Computed values

* Al4SbPAs2 (Pm, no. 6), uniaxial strain ε = -0.75% along [001]: GFN1-xTB (tight binding) frequency of the lowest Γ-point optical mode (negative values denote imaginary frequencies) -34.08 cm⁻¹
* Mo4SSe5Te2 (P3m1), P3m1 order with 12% unlike pairs: PBE+D3(BJ) effective mass of electrons 0.62 m_0
* Be2RuPt (P4/mmm, no. 123), at 6 GPa: PBE volume per atom 10.8 Å³ per atom
* Ga4P3As (Cm, no. 8), uniaxial strain ε = -3% along [010]: PBE orientationally averaged effective hole mass (harmonic average) 0.170 m_0, strain energy 8.189 meV per atom, uniaxial stress σ (positive in tension) -4.028 GPa
* AgCu2Sn (F-43m, no. 216): MACE-MPA-0 (machine-learned potential) frequency of the lowest Γ-point optical mode (negative values denote imaginary frequencies) 85.63 cm⁻¹
* SnGeO2 (P4/nmm, no. 129), (001) biaxial strain, ε = -1.5%: rev-vdW-DF2 (remark: without LO-TO splitting) ω_max(Γ) 538 cm⁻¹
* In4Ga2As3Sb3 (Amm2, no. 38), at 3 GPa: r²SCAN volume per atom 23.5 Å³ per atom
* Cu2ZnSnO4 (P4mm), at 1.5 GPa: PBE+D3(BJ) density of states within about 0.2 eV of the Fermi energy 0.305 states/eV per atom
* Fe2PtPd (Pmmm): PBEsol unit cell dimension a 2.675 Å, b 3.714 Å, unit-cell edge length c 5.353 Å, ρ_calc 12.90 g cm⁻³, average distance from each atom to its closest neighbor 2.649 Å
* TiNbB2 (P4/mmm, no. 123): PET-MAD-S 1.6 (machine-learned potential) G_VRH 128.0 GPa, modulus of elasticity (Hill average) 313.9 GPa, elastic tensor component C11 355.2 GPa, elastic tensor component C12 133.9 GPa, elastic tensor component C13 79.10 GPa, elastic tensor component C33 423.8 GPa
* In3Cu5O4 (C2/m, no. 12), at 10 GPa: PBE volume per atom 13.9 Å³ per atom
* Sn3GeO8 (C2/m, no. 12), uniaxial strain ε = -1.6% along [010]: GLLB-SC calculated band gap Eg 3.06 eV